Simulation summary

[LAK with a full core hole on r²SCAN geometries] amorphous InGaZnO4 (a-InGaZnO4), O atom (neighbours Ga at 1.85 Å (which has 5 O), In at 2.08 Å (4 O), In at 2.10 Å (6 O); 3.79 Å from the defect) at an O vacancy (charge 0; the missing O was bonded to 3 In and 1 Ga; nearest metals In at 1.9 Å, In at 2.0 Å, In at 2.5 Å, Ga at 2.5 Å and Ga at 2.9 Å), broadened by 1 eV, energy scale aligned to the experimental peak of ZnO (remark: such values missed their lab check; a learned potential made the glass): onset of the O K-edge absorption (where the cross-section reaches 0.25 Mb) = 532.21 eV, centroid of the O K-edge absorption (over 528 to 548 eV) = 538.81 eV, peak energy of the O K-edge absorption (1st of 4 peaks) = 534.3 eV, peak energy of the O K-edge absorption (2nd of 4 peaks) = 537.1 eV, peak energy of the O K-edge absorption (3rd of 4 peaks) = 539.5 eV, peak energy of the O K-edge absorption (4th of 4 peaks) = 542.7 eV